Relaxed structures from a DFT study of an O vacancy near the interface of HfO2/SiO2 on Si(001) (model 2)

They can include metastable forms and reference structures, such as a clean host or a free molecule. Learned potentials proposed many of the starting structures, and made any amorphous part.

A periodic cell (H4Hf33O129Si122, charge +2), relaxed in HSE06:
288
Lattice="10.8885 0 0 0 10.8885 0 -0.2638 -0.329 39.0348" pbc="T T T"
O 8.01 7.98 0.139
O 2.718 8.102 0.233
O 2.748 2.595 0.278
Si 9.07 9.169 0.541
Si 7.404 1.626 0.637
Si 1.654 6.919 0.619
Si 6.9 6.87 0.615
Si 1.663 1.463 0.749
Si 9.023 3.436 0.719
Si 3.862 3.72 0.675
Si 3.857 9.195 0.704
Si 5.517 2.532 1.828
Si 10.802 8.036 1.756
Si 10.837 2.547 1.948
Si 8.073 5.243 1.886
Si 2.711 5.309 1.978
Si 5.409 8.025 2.006
Si 2.731 10.74 2.032
Si 8.146 10.754 2.019
Si 9.498 6.635 3.193
Si 4.153 1.214 3.294
Si 6.742 3.922 3.298
Si 1.292 3.958 3.296
Si 1.265 9.354 3.25
Si 9.578 1.147 3.361
Si 4.079 6.626 3.351
Si 6.739 9.419 3.351
Si 8.148 2.55 4.625
Si 2.716 2.577 4.607
Si 10.828 5.312 4.642
Si 2.655 8.002 4.62
Si 8.146 7.999 4.605
Si 5.407 5.252 4.697
Si -0.003 10.68 4.714
Si 5.403 10.745 4.728
Si 1.374 1.195 5.993
Si 6.793 1.217 6.03
Si 4.033 3.911 6.042
Si 9.485 3.922 5.998
Si 6.786 6.639 5.994
Si 1.315 6.65 6.004
Si 9.485 9.334 6.031
Si 4.008 9.355 6.014
Si -0.018 2.549 7.334
Si 5.392 7.983 7.346
Si 5.424 2.562 7.388
Si 2.665 5.288 7.373
Si 8.126 5.277 7.364
Si -0.036 7.984 7.385
Si 2.68 10.72 7.388
Si 8.125 10.717 7.377
Si 4.061 1.183 8.72
Si 9.5 1.2 8.712
Si 1.313 3.912 8.72
Si 4.03 6.642 8.741
Si 9.485 6.622 8.729
Si 6.753 9.335 8.712
Si 1.309 9.356 8.748
Si 6.776 3.934 8.755
Si 2.7 2.554 10.052
Si 8.178 2.582 10.095
Si -0.069 5.248 10.083
Si 5.388 5.281 10.104
Si 2.675 8.005 10.12
Si 8.117 7.978 10.077
Si 5.4 10.693 10.065
Si 10.798 10.691 10.084
Si 1.3 1.189 11.349
Si 6.801 1.166 11.361
Si 1.263 6.616 11.429
Si 4.049 3.889 11.454
Si 9.51 3.936 11.539
Si 6.769 6.633 11.459
Si 9.434 9.332 11.479
Si 4.054 9.373 11.48
Si 5.476 2.485 12.732
Si 2.615 10.763 12.74
Si 0.053 2.518 12.802
Si 2.632 5.259 12.758
Si 10.769 7.932 12.829
Si 5.462 8.026 12.83
Si 8.071 10.734 12.814
Si 8.071 5.282 12.892
Si 4.05 6.607 14.043
Si 3.998 1.246 14.064
Si 9.523 1.168 14.104
Si 1.284 9.345 14.07
Si 6.756 3.797 14.214
Si 1.397 3.86 14.229
Si 9.36 6.679 14.323
Si 6.693 9.473 14.292
Si 4.987 4.88 15.286
Si 2.854 8.15 15.305
Si 3.413 3.106 15.399
Si 10.54 4.927 15.369
Si 10.674 10.515 15.423
Si 8.399 2.642 15.525
Si 4.899 10.526 15.505
Si 8.302 8.451 15.671
O 9.445 3.838 15.899
O 3.902 9.277 15.867
O 9.545 9.458 16.012
H 0.435 0.253 16.609
O 2.176 7.407 16.594
H 5.285 5.238 16.704
O 0.361 5.396 16.747
O 5.07 0.354 16.984
O 8.063 1.887 16.951
O 3.804 2.682 16.98
O 7.593 8.309 17.192
Si 1.201 6.513 17.474
Si 4.645 1.643 17.875
O 0.105 7.519 18.136
Si 7.599 1.439 18.426
O 7.623 10.683 18.545
O 6.071 2.012 18.605
O 2.075 5.656 18.551
Si 7.571 9.08 18.605
O 3.582 1.435 19.127
O 3.968 7.332 19.136
Si 10.382 7.903 19.548
O 8.82 8.462 19.516
O 4.076 9.884 19.451
O 8.598 2.011 19.585
O 6.328 8.555 19.56
Si 3.044 6.135 19.721
Si 4.747 8.501 19.913
Si 3.6 0.304 20.236
O 4.064 5.046 20.316
O 10.021 6.554 20.423
O 0.512 8.805 20.359
O 10.45 3.687 20.7
O 6.64 5.83 20.701
Si 9.601 2.294 20.837
O 2.021 6.59 20.925
O 2.201 -0.12 21.007
O 10.659 1.029 20.996
Si 5.353 5.068 21.284
Hf 8.167 6.87 21.362
O 4.546 0.672 21.487
O 4.237 8.347 21.474
O 5.602 3.545 21.732
Hf 1.959 8.488 21.704
Hf 0.084 5.253 21.817
Si 0.955 0.502 21.942
O 6.94 10.522 21.94
O 8.771 2.313 22.252
O 8.991 8.75 22.338
O 9.04 5.641 22.532
Si 5.567 0.231 22.61
O 6.728 7.922 22.613
O 5.013 5.704 22.821
Si 7.543 9.319 22.835
O 0.673 9.986 22.768
O 1.487 1.627 22.939
O 0.544 7.302 22.953
O 1.952 4.967 23.149
O 10.665 3.928 23.314
O 2.871 8.124 23.537
O 5.896 1.49 23.595
Hf 4.868 7.694 23.632
Hf 5.328 3.596 23.651
O 5.208 9.976 23.743
Hf 10.328 8.737 23.931
Hf 8.967 3.182 23.989
Hf 1.478 3.194 24.16
O 3.591 2.918 24.387
O 7.124 3.942 24.386
O 7.781 9.828 24.365
Hf 1.957 6.498 24.45
O 8.895 7.573 24.967
O 3.812 6.529 25.215
Hf 6.455 0.363 25.349
O 10.634 2.33 25.276
O 6.116 7.544 25.343
O 8.108 1.779 25.353
O 10.567 10.114 25.43
O 0.648 5.206 25.476
O 0.586 7.731 25.537
O 5.204 4.382 25.972
O 9.038 4.399 25.977
Hf 9.944 6.245 26.106
O 1.919 3.282 26.192
O 5.701 1.951 26.293
Hf 9.643 0.804 26.362
Hf 7.622 8.579 26.357
Hf 3.821 2.82 26.48
Hf 7.107 3.534 26.532
O 5.512 9.978 26.57
O 7.987 10.535 26.744
Hf 5.263 6.291 26.765
Hf 0.136 3.642 27.092
Hf 0.602 9.141 27.114
O 3.16 1.062 27.253
O 2.595 8.903 27.275
O 9.398 7.937 27.396
O 6.84 5.182 27.662
O 9.645 2.297 27.768
O -0.087 -0.032 27.902
O 10.527 5.514 27.92
O 6.622 7.739 27.944
Hf 4.063 10.224 27.929
O 3.874 6.252 28.185
O 3.805 3.477 28.436
O 7.088 2.767 28.505
O 1.077 2.623 28.592
O 0.688 7.982 28.748
Hf 2.673 7.679 29.145
O 4.742 0.811 29.216
Hf 2.836 1.768 29.296
Hf 9.823 7.052 29.326
O 4.462 8.665 29.302
O 2.46 10.458 29.408
Hf 10.483 1.33 29.512
O 8.568 0.77 29.695
Hf 7.039 4.438 29.7
Hf 6.566 1.256 29.842
O 8.76 5.429 29.852
Hf 6.3 8.055 29.931
Hf 3.909 4.766 30.001
O 2.298 5.892 30.093
O 5.697 5.905 30.158
O 6.64 10.007 30.213
O 8.42 8.233 30.287
O 5.586 3.201 30.639
O 1.404 1.285 30.653
O 10.511 10.389 30.755
O 2.877 3.229 30.927
O -0.167 6.499 31.024
O 10.439 2.831 31.122
O 2.102 8.236 31.064
Hf 8.536 10.181 31.168
Hf 1.691 10.214 31.283
O 7.871 3.788 31.479
Hf 9.709 4.722 31.592
O 7.165 1.111 31.768
Hf 1.323 2.705 32.13
Hf 1.609 6.489 32.064
O 3.441 10.468 32.14
O 3.702 5.918 32.265
O 5.899 7.662 32.251
O 0.836 4.62 32.467
Hf 6.402 2.72 32.585
O 1.141 0.691 33.007
O 4.757 1.675 33.014
Si 5.019 6.389 33.043
O 8.687 10.082 33.123
O 9.085 5.451 33.264
Si 4.239 0.209 33.38
O 5.895 5.084 33.495
O 0.891 7.486 33.595
Si 5.924 8.507 33.785
O 5.411 10.016 33.767
O 4.863 7.383 34.338
O 1.56 2.639 34.409
O 7.379 8.348 34.433
Si 1.69 0.936 34.516
O 6.865 3.018 34.479
O 3.195 0.393 34.636
Si 8.583 9.47 34.615
Si 9.29 5.238 34.839
O 10.197 3.891 35.044
Si 6.489 4.484 34.996
Si 0.181 7.654 35.045
O 10.055 8.915 35.016
O 7.829 5.199 35.521
O 10.108 6.436 35.488
Si 0.808 3.623 35.584
O 0.783 0.417 35.709
O 1.665 4.956 35.774
O 8.046 10.421 35.802
O 5.333 4.648 36.07
O 1.396 7.594 36.123
Si 1.928 6.215 36.817
O 0.755 2.704 36.893
O 3.525 6.254 37.047
O 9.558 1.123 37.136
Si 0.263 1.161 37.072
Si 8.411 -0.009 37.321
Si 4.731 5.251 37.46
O 7.158 0.666 38.102
O 9.054 9.637 38.148
O 1.09 5.92 38.166
O 4.146 4.008 38.292
O 5.884 6.011 38.281
O 0.908 0.473 38.354
H 9.119 3.502 38.365
H 4.199 9.452 38.513

A periodic cell (H4Hf33O129Si122, charge +1, net moment 1 μB), relaxed in HSE06:
288
Lattice="10.8885 0 0 0 10.8885 0 -0.2638 -0.329 39.0348" pbc="T T T"
O 7.97 7.998 0.202
O 2.726 8.088 0.279
O 2.693 2.594 0.352
Si 1.641 6.914 0.624
Si 9.035 9.19 0.567
Si 7.377 1.646 0.654
Si 8.99 3.452 0.747
Si 6.858 6.901 0.696
Si 1.607 1.446 0.758
Si 3.779 3.73 0.781
Si 3.844 9.198 0.75
Si 10.778 8.04 1.76
Si 5.481 2.538 1.858
Si 8.04 5.253 1.924
Si 10.792 2.543 1.971
Si 8.106 10.771 2.046
Si 2.64 5.322 2.058
Si 5.376 8.047 2.087
Si 2.689 10.74 2.056
Si 9.472 6.648 3.215
Si 4.113 1.218 3.318
Si 6.707 3.927 3.329
Si 1.231 3.954 3.343
Si 1.229 9.352 3.274
Si 9.536 1.155 3.393
Si 4.035 6.636 3.404
Si 6.711 9.445 3.402
Si 2.678 2.582 4.636
Si 8.119 8.01 4.634
Si 8.11 2.558 4.659
Si 5.372 5.256 4.731
Si 10.778 5.319 4.68
Si 2.614 8.013 4.661
Si 10.85 10.682 4.736
Si 5.361 10.762 4.767
Si 1.338 1.198 6.019
Si 9.441 3.93 6.035
Si 6.755 6.647 6.019
Si 1.276 6.653 6.036
Si 3.971 9.365 6.048
Si 6.756 1.228 6.065
Si 3.998 3.915 6.071
Si 9.455 9.341 6.061
Si 5.389 2.571 7.42
Si 10.836 2.555 7.358
Si 2.631 5.294 7.4
Si 8.087 5.287 7.397
Si 5.36 7.99 7.371
Si 10.818 7.989 7.415
Si 2.643 10.728 7.418
Si 8.091 10.724 7.402
Si 4.028 1.19 8.747
Si 9.467 1.206 8.735
Si 1.28 3.917 8.744
Si 6.721 9.341 8.737
Si 6.741 3.943 8.784
Si 3.999 6.647 8.765
Si 9.449 6.629 8.758
Si 1.277 9.359 8.774
Si 2.668 2.563 10.075
Si 8.146 2.589 10.117
Si 5.356 5.29 10.132
Si 10.789 5.255 10.106
Si 2.645 8.011 10.144
Si 8.082 7.984 10.105
Si 5.368 10.698 10.089
Si 10.764 10.694 10.104
Si 1.272 1.189 11.362
Si 6.77 1.172 11.38
Si 4.018 3.897 11.478
Si 1.235 6.621 11.45
Si 6.734 6.639 11.488
Si 9.403 9.337 11.502
Si 4.026 9.376 11.504
Si 9.48 3.941 11.558
Si 0.026 2.517 12.808
Si 5.446 2.492 12.751
Si 2.604 5.266 12.781
Si 10.743 7.94 12.848
Si 8.038 10.738 12.831
Si 2.588 10.77 12.756
Si 8.046 5.289 12.913
Si 5.427 8.03 12.861
Si 3.973 1.248 14.082
Si 9.496 1.175 14.11
Si 4.01 6.616 14.08
Si 1.26 9.354 14.086
Si 6.728 3.805 14.229
Si 1.373 3.851 14.232
Si 9.34 6.685 14.342
Si 6.669 9.475 14.312
Si 4.959 4.885 15.306
Si 2.814 8.161 15.346
Si 3.39 3.107 15.418
Si 10.523 4.923 15.368
Si 10.65 10.527 15.432
Si 8.375 2.648 15.53
Si 4.877 10.53 15.525
Si 8.284 8.454 15.686
O 9.416 3.848 15.9
O 3.873 9.286 15.889
O 9.53 9.46 16.012
H 0.409 0.27 16.616
O 2.103 7.451 16.632
H 5.261 5.237 16.724
O 0.395 5.359 16.723
O 8.045 1.877 16.937
O 5.056 0.375 16.986
O 3.79 2.691 16.993
O 7.575 8.305 17.188
Si 1.177 6.484 17.501
Si 4.643 1.659 17.893
O 0.035 7.398 18.195
Si 7.599 1.435 18.425
O 2.095 5.623 18.534
O 7.584 10.685 18.526
O 6.076 2.033 18.601
Si 7.567 9.076 18.611
O 3.589 1.448 19.144
O 3.92 7.359 19.101
O 4.101 9.898 19.407
O 8.634 2.003 19.549
O 6.312 8.532 19.524
O 8.845 8.531 19.482
Si 10.339 7.885 19.593
Si 3.05 6.135 19.705
Si 4.738 8.503 19.884
Si 3.615 0.289 20.23
O 4.115 5.081 20.272
O 0.535 8.764 20.339
O 9.971 6.565 20.532
O 10.474 3.732 20.607
O 6.715 5.78 20.736
Si 9.634 2.334 20.802
O 2.009 6.544 20.913
O 2.211 -0.152 20.97
O 10.704 1.078 20.995
Si 5.379 5.061 21.272
O 4.227 8.338 21.44
O 4.568 0.628 21.478
Hf 8.213 6.717 21.588
O 5.581 3.52 21.676
Hf 1.959 8.472 21.711
Hf 0.198 5.22 21.807
Si 0.989 0.495 21.925
O 6.965 10.45 21.87
O 8.777 2.375 22.192
O 9.037 8.658 22.332
Si 5.616 0.179 22.576
O 6.762 7.884 22.644
O 9.111 5.44 22.699
O 0.675 9.975 22.727
O 5.042 5.69 22.8
Si 7.602 9.283 22.795
O 1.602 1.564 22.927
O 0.557 7.297 22.973
O -0.07 3.769 23.143
O 2.011 4.982 23.145
O 5.979 1.453 23.524
O 2.883 8.13 23.531
Hf 5.371 3.541 23.602
Hf 4.878 7.682 23.642
O 5.267 9.94 23.722
Hf 9.056 3.279 23.916
Hf 10.373 8.765 23.991
Hf 1.566 3.158 24.124
O 3.649 2.842 24.331
O 7.159 3.953 24.291
O 7.888 9.858 24.288
Hf 1.958 6.506 24.476
O 8.931 7.613 24.958
O 10.716 2.359 25.22
O 3.823 6.521 25.194
Hf 6.576 0.383 25.302
O 8.197 1.811 25.276
O 6.111 7.548 25.327
O 0.633 5.21 25.404
O -0.124 10.162 25.433
O 0.61 7.766 25.595
O 5.215 4.389 25.905
O 9.08 4.427 25.903
O 2.001 3.329 26.14
Hf 9.955 6.284 26.139
O 5.756 1.965 26.182
Hf 9.737 0.82 26.312
Hf 3.887 2.809 26.421
Hf 7.155 3.569 26.415
Hf 7.612 8.567 26.363
O 5.629 10.054 26.584
O 8.107 10.525 26.669
Hf 5.226 6.298 26.771
Hf 0.196 3.67 27.033
O 2.868 8.887 27.058
Hf 0.947 9.287 27.133
O 3.223 1.052 27.262
O 6.907 5.225 27.525
O 9.153 7.723 27.461
O 9.721 2.306 27.707
O -0.018 0.011 27.887
O 10.619 5.484 27.893
O 6.49 7.774 27.879
Hf 4.162 10.187 27.95
O 3.839 6.274 28.213
O 7.193 2.761 28.321
O 3.852 3.537 28.342
O 1.123 2.694 28.547
O 0.756 7.885 28.537
Hf 2.917 1.926 29.223
O 2.276 9.992 29.23
O 4.645 0.768 29.313
Hf 9.903 7.043 29.338
Hf 2.702 7.743 29.286
O 4.5 8.68 29.398
Hf 10.529 1.366 29.465
Hf 7.175 4.432 29.53
O 8.618 0.884 29.726
Hf 6.582 1.264 29.701
O 8.875 5.39 29.786
O 5.907 5.959 29.921
Hf 6.384 8.051 29.851
O 6.745 10.053 29.902
Hf 4.129 4.797 30.004
O 5.636 3.159 30.29
O 8.474 8.235 30.296
O 1.523 1.239 30.515
O 2.72 6.057 30.495
O 10.473 10.437 30.745
O 2.912 3.284 30.836
O -0.109 6.393 31.006
O 10.528 2.837 31.085
O 1.851 8.229 31.122
Hf 1.608 10.189 31.223
Hf 8.482 10.267 31.17
O 7.846 3.805 31.386
O 6.986 1.163 31.635
Hf 9.724 4.692 31.605
O 3.395 10.423 32.012
Hf 1.407 2.718 32.068
O 4.982 4.837 32.083
Hf 1.603 6.534 32.28
O 5.665 7.559 32.29
Hf 6.139 2.912 32.357
O 0.871 4.586 32.522
O 1.145 0.731 32.943
O 4.621 1.692 32.866
Si 4.905 6.179 33.007
Si 6.365 8.849 33.078
Si 4.2 0.189 33.23
O 3.373 6.549 33.221
O 8.795 10.301 33.169
O 9.055 5.368 33.304
O 0.623 7.587 33.609
O 5.39 10.011 33.605
O 6.535 3.447 34.182
O 7.436 8.433 34.211
O 5.787 5.976 34.328
O 1.62 2.622 34.402
O 3.197 0.325 34.533
Si 1.711 0.923 34.457
Si 8.59 9.567 34.602
Si 9.282 5.173 34.882
O 10.234 3.851 35.048
Si 0.07 7.674 35.108
Si 6.417 4.713 35.152
O 9.974 8.959 35.182
O 10.049 6.414 35.534
Si 0.847 3.59 35.563
O 0.82 0.404 35.675
O 7.9 5.042 35.691
O 1.669 4.939 35.781
O 7.952 10.432 35.819
O 1.347 7.58 36.124
O 5.425 4.462 36.38
Si 1.925 6.209 36.793
O 0.785 2.673 36.882
Si 0.279 1.136 37.033
O 3.53 6.259 37.006
O 9.57 1.088 37.098
Si 8.385 0 37.316
Si 4.683 5.256 37.565
O 7.159 0.706 38.122
O 1.119 5.916 38.174
O 9.006 9.651 38.176
O 0.892 0.465 38.351
H 9.096 3.505 38.393
O 3.997 4.103 38.438
O 5.781 6.08 38.404
H 4.201 9.455 38.569

A periodic cell (H4Hf33O129Si122), relaxed in HSE06:
288
Lattice="10.8885 0 0 0 10.8885 0 -0.2638 -0.329 39.0348" pbc="T T T"
O 7.96 7.976 0.193
O 2.683 2.58 0.341
O 2.725 8.074 0.264
Si 9.029 9.167 0.544
Si 7.373 1.62 0.623
Si 1.643 6.894 0.592
Si 1.592 1.433 0.73
Si 8.981 3.433 0.723
Si 6.841 6.878 0.664
Si 3.839 9.187 0.731
Si 3.773 3.714 0.764
Si 10.777 8.021 1.734
Si 5.478 2.519 1.836
Si 8.03 5.236 1.899
Si 10.784 2.533 1.954
Si 2.636 5.309 2.041
Si 2.679 10.731 2.033
Si 8.105 10.754 2.027
Si 5.371 8.033 2.067
Si 9.465 6.635 3.192
Si 4.105 1.206 3.299
Si 1.224 3.945 3.327
Si 6.701 3.913 3.31
Si 1.223 9.34 3.253
Si 9.529 1.144 3.377
Si 4.029 6.627 3.389
Si 6.706 9.433 3.384
Si 2.675 2.575 4.62
Si 8.106 2.551 4.646
Si 2.61 8.008 4.647
Si 8.118 8.002 4.616
Si 5.371 5.248 4.715
Si 10.773 5.312 4.664
Si 10.848 10.675 4.718
Si 5.358 10.754 4.749
Si 1.336 1.192 6.005
Si 9.438 3.925 6.023
Si 1.272 6.649 6.023
Si 6.753 6.642 6.005
Si 9.453 9.336 6.046
Si 3.969 9.36 6.036
Si 6.751 1.222 6.051
Si 3.995 3.911 6.057
Si 10.836 2.554 7.347
Si 5.388 2.571 7.409
Si 2.632 5.293 7.389
Si 8.087 5.286 7.387
Si 5.36 7.989 7.361
Si 10.816 7.989 7.404
Si 2.643 10.728 7.408
Si 8.091 10.722 7.39
Si 4.027 1.192 8.74
Si 9.467 1.208 8.726
Si 1.281 3.919 8.735
Si 6.722 9.342 8.729
Si 6.741 3.945 8.776
Si 4.001 6.648 8.758
Si 9.447 6.632 8.752
Si 1.277 9.361 8.765
Si 2.672 2.569 10.071
Si 8.149 2.595 10.11
Si 5.362 5.296 10.128
Si 10.792 5.261 10.099
Si 2.648 8.016 10.137
Si 8.083 7.991 10.103
Si 5.372 10.704 10.082
Si 10.767 10.699 10.098
Si 1.275 1.196 11.358
Si 6.772 1.181 11.376
Si 1.238 6.629 11.447
Si 4.024 3.906 11.475
Si 6.737 6.648 11.492
Si 9.405 9.347 11.5
Si 4.03 9.382 11.498
Si 9.483 3.951 11.553
Si 2.597 -0.107 12.751
Si 0.031 2.53 12.803
Si 5.455 2.504 12.752
Si 2.611 5.279 12.779
Si 10.748 7.951 12.847
Si 8.042 10.753 12.831
Si 8.058 5.303 12.918
Si 5.427 8.042 12.866
Si 9.499 1.196 14.11
Si 3.98 1.26 14.081
Si 4.008 6.63 14.09
Si 1.27 9.367 14.08
Si 6.738 3.819 14.23
Si 1.381 3.862 14.227
Si 6.671 9.493 14.314
Si 9.353 6.702 14.352
Si 4.964 4.895 15.306
Si 3.394 3.118 15.42
Si 10.552 4.947 15.382
Si 2.809 8.177 15.363
Si 10.661 10.546 15.423
Si 8.391 2.675 15.541
Si 4.879 10.55 15.538
Si 8.288 8.477 15.69
O 9.434 3.877 15.896
O 3.877 9.302 15.885
O 9.543 9.477 15.993
H 0.425 0.29 16.602
O 2.083 7.489 16.645
H 5.269 5.247 16.721
O 0.453 5.364 16.723
O 8.066 1.915 16.946
O 5.045 0.403 16.99
O 3.783 2.704 16.991
O 7.573 8.348 17.177
Si 1.193 6.5 17.539
Si 4.646 1.687 17.91
O 0.027 7.368 18.234
Si 7.612 1.48 18.442
O 7.577 10.731 18.508
O 6.086 2.079 18.584
O 2.143 5.666 18.557
Si 7.583 9.12 18.612
O 3.897 7.463 19.121
O 3.608 1.504 19.171
O 8.896 8.627 19.428
O 4.166 9.982 19.448
O 6.331 8.555 19.507
O 8.635 2.056 19.564
Si 10.342 7.918 19.626
Si 3.068 6.218 19.744
Si 4.766 8.566 19.916
Si 3.631 0.351 20.274
O 4.166 5.197 20.301
O 0.566 8.8 20.325
O 10.458 3.829 20.592
O 9.949 6.619 20.584
Si 9.634 2.426 20.826
O 6.764 5.826 20.827
O 2.011 6.602 20.94
O 2.209 -0.084 20.97
O 10.71 1.174 21.009
Si 5.399 5.142 21.343
O 4.562 0.684 21.539
O 4.281 8.393 21.472
O 5.538 3.594 21.729
Hf 8.255 6.737 21.734
O 6.966 10.467 21.748
Hf 0.236 5.271 21.844
Hf 1.937 8.542 21.762
Si 0.995 0.579 21.938
O 8.77 2.486 22.205
O 9.114 8.656 22.269
Si 5.694 0.231 22.555
O 6.843 7.989 22.719
Si 7.727 9.39 22.706
O 0.666 10.057 22.724
O 9.198 5.479 22.841
O 5.066 5.794 22.846
O 1.63 1.628 22.936
O 0.572 7.415 23.008
O -0.016 3.747 23.086
O 2.015 5.062 23.159
O 6.104 1.508 23.473
O 2.929 8.227 23.556
Hf 5.384 3.513 23.664
Hf 4.923 7.733 23.668
O 5.425 10.021 23.756
Hf 9.112 3.375 23.947
Hf 1.608 3.236 24.14
Hf 10.385 8.928 24.108
O 8.199 10.144 24.054
O 3.651 2.766 24.317
O 7.187 4.006 24.29
Hf 1.936 6.611 24.501
O 8.944 7.811 25.07
Hf 6.727 0.398 25.242
O -0.122 2.465 25.25
O 3.808 6.579 25.199
O 8.265 1.885 25.301
O 0.599 5.287 25.368
O 6.137 7.523 25.367
O 0.135 10.323 25.484
O 0.654 7.878 25.627
O 5.179 4.352 25.866
O 9.076 4.532 25.946
O 5.793 1.943 26.105
O 2.062 3.477 26.144
Hf 9.962 6.394 26.167
Hf 9.818 0.867 26.315
Hf 3.84 2.597 26.416
Hf 7.133 3.62 26.391
O 5.801 10.038 26.546
O 8.248 10.467 26.549
Hf 7.464 8.549 26.55
Hf 5.121 6.253 26.778
Hf 0.235 3.75 27.047
O 2.94 0.896 27.064
Hf 1.329 9.614 27.241
O 3.158 8.662 27.362
O 6.826 5.258 27.527
O 8.885 7.523 27.579
O 9.718 2.369 27.7
O 0.017 0.088 27.944
O -0.158 5.603 27.907
O 6.1 7.87 27.969
O 3.757 6.025 28.23
Hf 4.679 9.796 28.24
O 7.206 2.788 28.281
O 3.823 3.273 28.319
O 1.099 2.698 28.535
O 0.736 8.123 28.488
O 4.673 0.77 29.024
Hf 2.756 1.591 29.078
Hf 2.672 7.532 29.235
O 2.338 10.235 29.172
Hf 9.918 7.13 29.335
Hf 10.406 1.402 29.468
Hf 7.163 4.448 29.514
O 6.488 9.973 29.507
O 8.531 0.733 29.587
Hf 6.557 1.261 29.56
O 8.854 5.436 29.764
O 4.364 8.434 29.792
Hf 4.048 4.564 29.953
O 5.84 5.874 29.953
Hf 6.319 7.928 30.156
O 5.648 3.093 30.25
O 8.416 8.254 30.254
O 1.345 1.194 30.495
O 2.636 5.875 30.469
O 2.891 3.069 30.795
O 10.371 10.383 30.777
O -0.155 6.408 31.009
O 1.811 8.183 31.026
O 10.444 2.842 31.056
Hf 1.509 10.151 31.178
Hf 8.354 10.232 31.179
O 7.831 3.775 31.358
O 6.948 1.05 31.506
Hf 9.69 4.703 31.574
O 3.304 10.479 31.922
Hf 1.355 2.665 32.009
O 4.928 4.675 32.093
Hf 1.59 6.495 32.228
Hf 6.131 2.83 32.32
O 5.68 7.373 32.252
O 0.843 4.551 32.47
O 1.074 0.69 32.919
O 4.688 1.586 32.89
Si 6.389 8.834 32.856
Si 4.878 6.052 32.975
Si 4.171 0.095 33.177
O 3.353 6.463 33.174
O 8.768 10.339 33.155
O 9.018 5.355 33.285
O 5.275 9.84 33.51
O 0.622 7.549 33.584
O 7.394 8.422 34.099
O 6.557 3.359 34.156
O 5.733 5.86 34.32
Si 1.678 0.873 34.413
O 1.605 2.576 34.376
O 3.151 0.251 34.476
Si 8.532 9.524 34.537
Si 9.259 5.139 34.853
O 10.218 3.817 35.005
Si 6.409 4.622 35.124
Si 0.038 7.641 35.067
O 9.924 8.911 35.128
Si 0.829 3.549 35.517
O 10.034 6.371 35.515
O 0.805 0.365 35.656
O 7.885 4.983 35.674
O 1.652 4.896 35.756
O 7.916 10.37 35.798
O 1.316 7.546 36.099
O 5.438 4.382 36.385
Si 1.911 6.175 36.747
O 0.753 2.646 36.852
Si 0.256 1.107 36.997
O 3.52 6.215 36.962
O 9.546 1.05 37.07
Si 8.364 -0.045 37.273
Si 4.679 5.219 37.523
O 7.149 0.667 38.104
O 1.127 5.891 38.151
O 8.996 9.624 38.159
O 0.867 0.454 38.332
H 9.095 3.49 38.373
O 3.986 4.092 38.43
O 5.762 6.061 38.377
H 4.199 9.447 38.553
